| compound | space group | case | functional | remark | result |
|---|---|---|---|---|---|
| MgZnSe2 | P1 | Ga substituting for Zn (site 2 of 3), 1 in 6 | DFT (LDA) | doubtful | M_tot per cell 0.292 μ_B; max. atomic spin moment ms 0.071 μ_B |
| monoclinic Sc2Zr2O7 (scandium zirconium oxide) | C2/m | (110) slab, film 10.6 angstroms in thickness | hybrid DFT (HSE06) | - | electron affinity (EA) 2.24 eV |
| BaCoO3 | Cmcm | (010) surface, 9.6 Å film | r2SCAN+rVV10 | - | electron affinity (EA) 3.31 eV |
| monoclinic Cd2 Mg1 S1 Te2 | Cm | (010) slab, film 8.8 angstroms in thickness | HISS+SOC | - | IP 6.37 eV |
| orthorhombic Sr2MgSb2 (strontium magnesium antimonide) | Cmc21 | (010) slab, film 8.8 angstroms in thickness | DFT (r2SCAN) | - | IP 3.23 eV |
| rhombohedral Mn2AuN (manganese gold nitride) | R-3m | (11-20) slab, film 5.7 angstroms in thickness | WC | - | vacuum work function 4.17 eV |
| orthorhombic intermetallic Nb12Al3Sn | Pmmm | neutral niobium vacancy (V_Nb) (site 5 of 5), supercell size: 32 atoms | DFT-PBEsol | - | DOS near EF (about ±0.4 eV) 1.091 states/eV per atom |
| tetragonal Bi1 Ga2 P1 | I-42d | (110) slab, film 10.4 angstroms in thickness | DFT (r2SCAN) | - | calculated E_gap 0.79 eV |
| orthorhombic intermetallic Y5Rh2Pd | Fmmm | neutral palladium-on-rhodium antisite defect (Pd_Rh), supercell size: 32 atoms | hybrid DFT (HSE06) | - | DOS near EF (about ±0.4 eV) 0.685 states/eV per atom |
| trigonal C1 Ga4 N3 Zr8 | P-3m1 | neutral zirconium vacancy (V_Zr) (site 1 of 4), supercell size: 48 atoms | DFT (r2SCAN) | - | DOS near EF (about ±0.4 eV) 0.347 states/eV per atom |
| Pd4Au4Ag | I4/mmm | (100) surface, 4.2 Å film | rev-vdW-DF2 | doubtful: it includes the strain energy of another functional's geometry | specific surface energy 1.64 J/m² |
| LaAuInGa2 | Imm2 | (100) surface, 8.7 Å film | DFT (r2SCAN) | - | average nearest-neighbour interatomic distance 2.749 Å; vertical distance between the film's topmost and bottommost nuclei 7.271 Å; minimum distance between any two atoms 2.510 Å |
| cubic intermetallic NbW2Mo | F-43m | (110) slab, film 4.5 angstroms in thickness | r2SCAN+SOC | - | vacuum work function 4.40 eV |
| In2AlN3 | P-3m1 | (11-20) surface, 7.9 Å film | HISS | - | calculated E_gap 0.36 eV |
| monoclinic Hf1 Nb2 Se6 Te2 Zr1 | Pm | - | rVV10 | - | volume 25.4 Å3/atom |
| Co4Pt5Zn | P4/mmm | (110) surface, 3.8 Å film | PBEsol+DMFT | - | highest long-lived on-site d-electron moment in the paramagnetic (PM) phase 1.898 μ_B; maximum short-time (τ = 0) d-shell moment 2.014 μ_B |
| tetragonal intermetallic VPtGa | I4mm | neutral platinum vacancy (Vac_Pt), supercell size: 27 atoms | DFT (r2SCAN) | - | DOS near EF (about ±0.4 eV) 0.664 states/eV per atom |
| tetragonal YCu2O4 (yttrium copper oxide) | I41/a | - | DFT (r2SCAN) | - | calculated E_gap 0.00 eV |
| hexagonal intermetallic Hf2Zr2Al3 | P6/mmm | tantalum at the zirconium position (Ta_Zr), substituted fraction x = 1/12 | HISS | - | DOS near EF (about ±0.4 eV) 0.370 states/eV per atom |
| TiMnIrZn | F-43m | (110) surface, 4.2 Å film | r2SCAN+rVV10 | doubtful | DOS near EF (about ±0.2 eV) 0.724 states/eV per atom; spin polarisation near the Fermi level -39.86 %; max. atomic spin moment ms 3.926 μ_B |
| Cu3BiSe4 | Pmn21 | - | DFT-PBEsol | - | Debye temperature derived from elastic moduli 172.0 K |
| rhombohedral ytterbium borate | R-3c | - | hybrid DFT (HSE06) | 4f levels left out | calculated largest eigenvalue gap in the neighborhood of the Fermi level 7.230 eV; calculated energy separation between the highest filled and lowest empty states 7.230 eV |
| La2PtAl6Si4 | R-3m | (10-11) surface, 10.8 Å film | mBEEF | - | vacuum work function 3.66 eV |
| molybdenum trioxide-II | - | bismuth at the molybdenum position (Bi_Mo), 25% Bi-doped | rVV10 | doubtful: differences from other cells or methods may come from unequal k-meshes, smearings or other settings | max. atomic spin moment ms 0.750 μ_B |